First-principles data

| Compound | Symmetry | Theory | Remark | Hole effective mass mh* harmonically averaged over directions [mₑ] |
|---|---|---|---|---|
| tetragonal Rb2ZrCl4Br2 | I4/m, no. 87 | DFT-LDA | doubtful | 2.224 |